DFT results

formula; symmetry; theory; remark; formation energy [eV/atom]
CaNbO3; R-3c; DFT-PBEsol; -; -2.92
InAlS3; R3c; SCAN; doubtful: it includes the strain energy of another functional's geometry; -0.98
CsRbCaI4; I4mm; DFT-PBEsol; -; -1.74
CdZn2SeS2; Cc; DFT-PBEsol; -; -0.71
Ni2GaAl; Fm-3m; DFT-PBEsol; -; -0.55
Hf2TiS2Se4; C2/m; optPBE-vdW; -; -1.42
HfZrO; P3m1; DFT (r2SCAN); -; -1.89
MgCd3S2Te2; Amm2; DFT (LDA); -; -0.63